Crystal, Symmetry, Case, Functional, Remark, Result
o-ZrO2 (Pca21) with 6.25 cation % Sr filled layer by layer into adjacent cation planes stacked along [001] and compensating vacancies at 3.12% of the O positions, -, "Zr30Sr2O62 supercell, cell shape and volume relaxed to zero stress", r²SCAN+rVV10, -, mean Bader charge on Sr atoms 1.59 e; mean Bader charge on Zr atoms 2.68 e; mean Bader charge on O atoms -1.35 e
(100) face of β-ZrF4, -, "reaction Zr* + F* + HI(g) → ZrI* + HF(g) at a top Zr atom (originally bonded to 6 F), cell area 1.54 nm²", rev-vdW-DF2//r²SCAN+rVV10, not checked against measurements, ΔE of ligand uptake 0.41 eV
interstitial Bi in a-SiCN:H with 39 at.% H, -, "defect charge +1, EF at mid-gap, mean over cells (lowest-energy site in each)", PBEsol on r²SCAN geometries, not checked against measurements; the glass is a bond-switching model; the glass settled further in some cells, solution energy relative to bulk Bi 2.54 eV; formation energy with μ_Bi set to the energy of an isolated Bi atom -0.36 eV
amorphous TiO2 with 4.1 OH per 100 Å² of surface, -, "butanal adsorbed, supercell area of 1.46 nm²", transition-state theory on rev-vdW-DF2//r²SCAN+rVV10, not checked against measurements; one patch of a glass that a learned potential made, molecular desorption activation energy from the local Arrhenius slope at 250 °C 0.91 eV; log10 of the molecular desorption rate constant in s⁻¹ at 150 °C 6.8; log10 of the molecular desorption rate constant in s⁻¹ at 250 °C 8.9; log10 of the molecular desorption rate constant in s⁻¹ at 350 °C 10.3; log10 of the molecular desorption rate constant in s⁻¹ at 450 °C 11.3
amorphous In-Ga-Zn oxide (In:Ga:Zn = 2:2:1), -, "Ga atom (bonded to 4 O at 1.81 to 1.90 Å) (the higher in coupling of 2 such), defect-free, quenched sample 1", r2SCAN, such values missed their lab check; a learned potential made the glass, ⁷¹Ga quadrupolar coupling constant C_Q 16.7 MHz; ηQ 0.55
bare Ru(0001), -, "reaction MoO2Cl2 → MoOCl2* + O* at a full inhibitor layer of butanethiol (bound by BuSH → C4H9S* + ½ H2; 5.7 per nm²), less one molecule per cell,, 1.57 nm² cell, gas at 10 Pa", transition-state theory on optB88-vdW//r²SCAN+rVV10, "not checked against measurements; from a constrained structure, not a true saddle; the adsorbed precursor is ionized, so this holds only at about one per cell; the inhibitors move aside, over an unknown barrier; the top may be a constrained point on the way into the layer; with estimated vibrations", "common logarithm of the forward reaction rate coefficient (per second, from the adsorbed state) at 400 °C 7.9"
GaAl7N8 (gallium aluminum nitride), Cm, "C in an interstitial position (C_i), ordered structure, atoms exchanged with the bulk elements", rev-vdW-DF2 with HSE06 band edges, a lower state may be missing; not checked against measurements, formation energy ΔEf with the Fermi level at the center of the bandgap 6.32 eV; equilibrium charge state for a mid-gap Fermi level 1 e
an isolated pair of neutral Ne and Sb atoms, -, "lowest electronic state found, head-on collision, by centre-of-mass energy", scalar-relativistic LDA, not checked against measurements, distance of closest approach at 1000 eV 0.4989 Å; distance of closest approach at 3000 eV 0.3303 Å
the gas-phase ligand exchange Ir(CH2CHCHCH2)Cp + AlH3 → IrH(CH2CHCHCH2) + AlH2Cp, -, -, ωB97X-D3(BJ), -, r(Ir–C) of the reacting bond in the first reactant 2.19 Å; Mayer's bond order for the reacting iridium-carbon bond in the first-listed reactant 2.16; Hirshfeld charge q_Ir in reactant 1 0.15 e; R_Al–H (reacting bond in reactant 2) 1.59 Å; Mayer bond order (MBO) of the reactive Al–H bond in the second reactant 0.95; net atomic charge of Al in the second reactant from Hirshfeld analysis 0.49 e
an isolated pair of neutral Ru and Sn atoms, -, "lowest electronic state found, relative to the separate atoms", scalar-relativistic ωB97M-V, not checked against measurements, interaction potential at an internuclear distance of 0.8 Å 606.9 eV; interaction potential at an internuclear distance of 0.9 Å 377.7 eV; interaction potential at an internuclear distance of 1 Å 244.0 eV; interaction potential at an internuclear distance of 1.1 Å 159.5 eV; interaction potential at an internuclear distance of 1.2 Å 104.5 eV; interaction potential at an internuclear distance of 1.3 Å 67.99 eV
gas-phase reaction Ti(MeCp)(NMe2)3 → Ti(MeCp)(NMe2)2 + NMe2, -, -, a collision-limit estimate on r²SCAN-D4//PBE0-D3(BJ), not checked against measurements, upper bound on log10(k∞/s⁻¹) at 200 °C -9.7; upper bound on log10(k∞/s⁻¹) at 300 °C -4.5; upper bound on log10(k∞/s⁻¹) at 400 °C -0.8
neutral Rb atom interacting with a neutral La atom in vacuum, -, "pair energy minus the sum of the isolated-atom energies, lowest state found", scalar-relativistic CCSD(T), not checked against measurements, interaction potential at an internuclear distance of 0.4 Å 5548.8 eV; interaction potential at an internuclear distance of 0.45 Å 3958.2 eV; interaction potential at an internuclear distance of 0.5 Å 2930.4 eV; interaction potential at an internuclear distance of 0.7 Å 1005.8 eV; interaction potential at an internuclear distance of 0.8 Å 612.9 eV; interaction potential at an internuclear distance of 0.9 Å 397.0 eV